Simulation summary

## clean p(2×2)-reconstructed Ge(100) surface with asymmetric dimers, band of the torsion of CH3 bonded to N (4 modes per cell) at the reacting site after the step Hf(NEtMe)4 → Hf(NEtMe)3* + NEtMe*, 1.3 nm² cell
r2SCAN+rVV10 results
remark: the product may have lower forms
intensity-weighted band center in the harmonic approximation: 325 cm⁻¹
harmonic vibrational frequency upon H-to-D isotopic substitution: 280 cm⁻¹

## bare Ir(111), band of the rock of CH2 bonded to two C (the lower in wavenumber of 2 such; 2 modes per cell) at the reacting site after the step Ru(EtCp)2 → C14H17Ru* + H* (Ru(EtCp)2 dissociates at a C-H bond of an ethyl's CH3), 1.0 nm² cell
r2SCAN+rVV10 results
remark: such values missed their lab check in r2SCAN+rVV10; the product may have lower forms
intensity-weighted band center in the harmonic approximation: 345 cm⁻¹
harmonic vibrational frequency upon H-to-D isotopic substitution: 291 cm⁻¹